Simulation summary

Task: estimate the HSE06 ΔSCF on r2SCAN geometries result for a metal with a share of the trapped electrons at an O vacancy (charge 0) in amorphous In-Ga-Zn oxide (In:Ga:Zn = 1:3:6) (remark: not checked against measurements; a learned potential made the glass; some sites may ionize in a larger cell; some sites include a lasting rearrangement of the glass).
Answer: Zn 2p chemical shift with respect to the average Zn 2p binding energy in the defect-free film, highest of 24 sites where that atom is zinc 0.41 eV and 1σ width of the Zn 2p core-level shift (CLS) distribution for the 24 sites where that species is Zn 0.28 eV

Task: estimate the PBEsol on rescaled r2SCAN geometries result for P migration by the interstitial mechanism in TiN (space group Fm-3m) (at rest P takes a site of N and pushes that atom out) (remark: not checked against measurements; the small cell strains the interstitial, raising its energy; the small cell strains the saddle, raising its energy; a lower path may have been missed).
Answer: 3D migration energy barrier E_m without zero-point correction 1.71 eV and ZPE-corrected 3D migration barrier (ZPE from r2SCAN) 1.68 eV

Q: What does r2SCAN+rVV10 on rev-vdW-DF2 geometries give for an ordered monolayer of the thiol C6H5F9S (R-SH → RS* + H*, R = 1H,1H,2H,2H-perfluorohexyl, H* on a surface anion) on clean monoclinic HfO2(001) (3.79 molecules per square nanometre, with 1 in the computational cell) (remark: not checked against measurements; the surface may rebuild to a lower form)?
A: The per-molecule reaction energy ΔE_r (from the uncoated surface and gaseous reactant, ΔE_r < 0 favorable) is -2.29 eV.

Q: What does B3LYP-D4/C-PCM give for the first intermediate in the aqueous cleavage of the Si-O bond of SiF3-OTi(OH)3 (a cluster model of a silicate of Ti) by water (helped by H3PO4) (3 further explicit waters, etchant at 1 mol/L, associative path; at this point: adduct)?
A: The Si–O_LG distance (LG: leaving group) is 1.627 angstrom.